Ag<sub>3</sub>ZnIn<sub>8</sub>, (111) slab, around 11 angstroms thick, outermost indium swapped out for gallium | r²SCAN (remark: doubtful) | work function Φ: 4.16 eV
Y<sub>2</sub>Fe<sub>3</sub>Al (R-3m), neutral interstitial O (O<sub>i</sub>), 24-site supercell | GGA-PBEsol | electronic DOS in a window of about ±0.4 eV centered on the Fermi energy: 0.919 states/eV per atom | spin polarization near E<sub>F</sub>: -18.97 % | net spin magnetization integrated over the cell: 13.26 μ_B | largest atomic spin magnetic moment: 1.594 μ_B
ordered InP<sub>0.8</sub>As<sub>0.2</sub> (R-3m), (11-20)-oriented surface, 7.7-Å-thick slab | DFT-LDA | work function Φ: 5.03 eV
Zn<sub>7</sub>S<sub>3</sub>Se<sub>4</sub> (R3m), Se-site Cl (ClSe) (site 2 of 4), on 1 of 12 sublattice sites | r2SCAN+rVV10 | calculated widest DOS gap near the Fermi level E<sub>F</sub>: 1.715 eV | calculated energy separation between the highest filled and lowest empty states: 0.000 eV